Relaxed structures from a DFT study of NH2 adsorbed on Rh(111) precovered with 3.0 PF3 per nm²

They can include metastable forms and reference structures, such as a clean host or a free molecule. Learned potentials proposed many of the starting structures, and made any amorphous part.

A slab (F9H2NP3Rh64), relaxed in rev-vdW-DF2 with the first 32 atoms held:
79
Lattice="10.7803 0 0 -5.3901 9.336 0 0 0 22.5" pbc="T T F"
Rh 0 1.556 6
Rh 2.695 1.556 6
Rh 5.39 1.556 6
Rh 8.085 1.556 6
Rh -1.347 3.89 6
Rh 1.347 3.89 6
Rh 4.043 3.89 6
Rh 6.738 3.89 6
Rh -2.695 6.224 6
Rh 0 6.224 6
Rh 2.695 6.224 6
Rh 5.39 6.224 6
Rh -4.043 8.558 6
Rh -1.348 8.558 6
Rh 1.348 8.558 6
Rh 4.043 8.558 6
Rh 1.347 0.778 8.2
Rh 4.043 0.778 8.2
Rh 6.738 0.778 8.2
Rh 9.433 0.778 8.2
Rh 0 3.112 8.2
Rh 2.695 3.112 8.2
Rh 5.39 3.112 8.2
Rh 8.085 3.112 8.2
Rh -1.347 5.446 8.2
Rh 1.347 5.446 8.2
Rh 4.043 5.446 8.2
Rh 6.738 5.446 8.2
Rh -2.695 7.78 8.2
Rh 0 7.78 8.2
Rh 2.695 7.78 8.2
Rh 5.39 7.78 8.2
Rh 2.699 0.006 10.371
Rh 8.079 0.003 10.378
Rh 10.776 0.005 10.351
Rh 1.342 2.34 10.379
Rh 4.034 2.329 10.378
Rh 6.733 2.332 10.366
Rh 9.424 2.338 10.379
Rh -2.694 4.677 10.364
Rh -0.007 4.671 10.38
Rh 2.69 4.668 10.36
Rh 5.387 4.667 10.368
Rh -4.042 7.004 10.365
Rh -1.364 6.998 10.407
Rh 1.337 7.001 10.386
Rh 4.045 7 10.392
Rh -0.004 9.327 10.356
Rh -0.011 1.566 12.522
Rh 5.382 1.552 12.524
Rh -1.355 3.887 12.525
Rh 1.343 3.903 12.53
Rh 4.031 3.903 12.529
Rh 6.72 3.858 12.487
Rh 2.719 6.224 12.532
Rh -4.07 8.613 12.498
Rh -1.351 8.571 12.522
Rh 1.338 8.558 12.527
Rh 4.038 8.559 12.529
Rh -2.745 6.241 12.636
Rh 5.392 6.24 12.643
Rh 2.694 1.568 12.709
Rh 8.078 1.551 12.705
Rh -0.013 6.226 12.699
N 6.709 6.205 14.221
P 2.658 1.528 14.84
P 8.047 1.61 14.835
H 6.704 5.369 14.814
P -0.055 6.219 14.834
H 6.712 7.039 14.819
F 2.076 0.258 15.593
F 7.27 0.498 15.643
F 9.403 1.543 15.643
F 1.85 2.622 15.641
F 7.432 2.866 15.584
F -0.75 5.023 15.603
F -0.775 7.396 15.608
F 4.01 1.637 15.65
F 1.294 6.232 15.652

A slab (F9H2NP3Rh64), relaxed in rev-vdW-DF2 with the first 32 atoms held:
79
Lattice="10.7803 0 0 -5.3901 9.336 0 0 0 22.5" pbc="T T F"
Rh 0 1.556 6
Rh 2.695 1.556 6
Rh 5.39 1.556 6
Rh 8.085 1.556 6
Rh -1.347 3.89 6
Rh 1.347 3.89 6
Rh 4.043 3.89 6
Rh 6.738 3.89 6
Rh -2.695 6.224 6
Rh 0 6.224 6
Rh 2.695 6.224 6
Rh 5.39 6.224 6
Rh -4.043 8.558 6
Rh -1.348 8.558 6
Rh 1.348 8.558 6
Rh 4.043 8.558 6
Rh 1.347 0.778 8.2
Rh 4.043 0.778 8.2
Rh 6.738 0.778 8.2
Rh 9.433 0.778 8.2
Rh 0 3.112 8.2
Rh 2.695 3.112 8.2
Rh 5.39 3.112 8.2
Rh 8.085 3.112 8.2
Rh -1.347 5.446 8.2
Rh 1.347 5.446 8.2
Rh 4.043 5.446 8.2
Rh 6.738 5.446 8.2
Rh -2.695 7.78 8.2
Rh 0 7.78 8.2
Rh 2.695 7.78 8.2
Rh 5.39 7.78 8.2
Rh -0.004 0.013 10.367
Rh 5.386 0.003 10.377
Rh -1.347 2.339 10.381
Rh 1.337 2.337 10.379
Rh 4.042 2.334 10.376
Rh 6.73 2.33 10.365
Rh -2.694 4.669 10.367
Rh -0.007 4.678 10.378
Rh 2.689 4.661 10.362
Rh 5.388 4.674 10.366
Rh -1.359 6.999 10.405
Rh 1.332 7.001 10.384
Rh 4.051 7 10.389
Rh 6.734 7.004 10.364
Rh -2.692 9.333 10.353
Rh 2.688 9.326 10.356
Rh 8.074 1.547 12.519
Rh 2.689 1.566 12.523
Rh -1.367 3.889 12.526
Rh 1.353 3.9 12.528
Rh 4.021 3.903 12.529
Rh 6.737 3.854 12.484
Rh 2.721 6.221 12.527
Rh -4.045 8.608 12.497
Rh -1.372 8.575 12.523
Rh 1.357 8.553 12.526
Rh 4.021 8.56 12.523
Rh -2.748 6.24 12.641
Rh 5.389 6.238 12.637
Rh -0.013 1.564 12.706
Rh 5.381 1.552 12.709
Rh -0.015 6.226 12.699
N 6.698 6.202 14.22
P 0.015 1.504 14.838
P 5.413 1.63 14.839
H 6.687 5.363 14.811
P -0.1 6.234 14.833
H 6.689 7.033 14.821
F 0.437 0.167 15.582
F 6.331 0.634 15.65
F 0.958 2.481 15.643
F 5.871 2.96 15.576
F -0.81 5.044 15.599
F -0.838 7.413 15.591
F 4.083 1.4 15.659
F 9.471 1.773 15.655
F 1.233 6.254 15.678

A slab (F9H2NP3Rh64), relaxed in rev-vdW-DF2 with the first 32 atoms held:
79
Lattice="10.7803 0 0 -5.3901 9.336 0 0 0 22.5" pbc="T T F"
Rh 0 1.556 6
Rh 2.695 1.556 6
Rh 5.39 1.556 6
Rh 8.085 1.556 6
Rh -1.347 3.89 6
Rh 1.347 3.89 6
Rh 4.043 3.89 6
Rh 6.738 3.89 6
Rh -2.695 6.224 6
Rh 0 6.224 6
Rh 2.695 6.224 6
Rh 5.39 6.224 6
Rh -4.043 8.558 6
Rh -1.348 8.558 6
Rh 1.348 8.558 6
Rh 4.043 8.558 6
Rh 1.347 0.778 8.2
Rh 4.043 0.778 8.2
Rh 6.738 0.778 8.2
Rh 9.433 0.778 8.2
Rh 0 3.112 8.2
Rh 2.695 3.112 8.2
Rh 5.39 3.112 8.2
Rh 8.085 3.112 8.2
Rh -1.347 5.446 8.2
Rh 1.347 5.446 8.2
Rh 4.043 5.446 8.2
Rh 6.738 5.446 8.2
Rh -2.695 7.78 8.2
Rh 0 7.78 8.2
Rh 2.695 7.78 8.2
Rh 5.39 7.78 8.2
Rh 5.385 0.005 10.348
Rh -0.005 0.011 10.355
Rh 2.698 0.008 10.372
Rh 8.073 0.006 10.372
Rh 1.343 2.337 10.379
Rh 4.037 2.333 10.393
Rh 6.735 2.334 10.391
Rh 9.423 2.336 10.381
Rh -0.003 4.667 10.393
Rh 2.704 4.655 10.385
Rh 5.385 4.656 10.361
Rh 8.069 4.654 10.385
Rh -4.035 7.006 10.353
Rh -1.345 6.996 10.374
Rh 1.336 6.995 10.371
Rh 4.027 7.007 10.353
Rh 5.384 1.499 12.5
Rh -0.009 1.56 12.53
Rh -1.377 3.897 12.528
Rh 1.351 3.897 12.53
Rh -2.718 6.237 12.522
Rh 2.7 6.24 12.522
Rh 5.379 6.291 12.488
Rh 4.045 8.549 12.515
Rh -4.055 8.553 12.518
Rh -1.359 8.556 12.523
Rh 1.336 8.553 12.519
Rh 4.051 3.923 12.635
Rh 6.708 3.926 12.639
Rh 8.088 1.544 12.714
Rh 2.677 1.553 12.706
Rh -0.007 6.224 12.71
N 5.377 3.924 14.207
P 8.226 1.4 14.837
P 2.525 1.502 14.832
H 5.382 3.102 14.82
H 5.375 4.77 14.786
P 0.005 6.292 14.844
F 8.645 0.043 15.53
F 1.862 0.273 15.57
F 9.203 2.346 15.638
F 1.755 2.645 15.605
F 1.342 5.998 15.631
F -0.38 7.631 15.592
F 3.857 1.55 15.695
F 6.931 1.665 15.718
F -0.935 5.324 15.662
